{"formula": "Rb2GdScO4", "sg": "P2/m", "xc": "PBEsol, at the ground state's structure", "estimated depth of Ce³⁺'s 5d level below the conduction band [eV]": 0.05}
{"formula": "Sr4Bi2O", "sg": "I4/mmm", "xc": "HSE", "theoretical band gap [eV]": 1.42}
{"formula": "KBa7Bi3Se3", "sg": "R3", "xc": "r²SCAN", "volume [Å³/atom]": 39.2}
{"formula": "InGaTe3(1 1 0) surface", "sg": "Cc", "xc": "r2SCAN+rVV10", "remark": "may be polar", "surface energy [J/m2]": 0.41}
{"formula": "Pd2AlO6(1 2 0) surface", "sg": "Pbcn", "xc": "r²SCAN", "surface energy [J/m2]": 1.47}
{"formula": "Al2W3N6", "sg": "P6_3/mcm", "xc": "r²SCAN", "shear modulus [GPa]": 216, "Young's modulus [GPa]": 523}
{"formula": "CsLaOs4Si4", "sg": "P4/mmm", "xc": "GGA-PBEsol", "formation energy [eV/atom]": -0.33}
{"formula": "Mg4TcN5", "sg": "I-4", "xc": "HSE", "theoretical band gap [eV]": 2.62}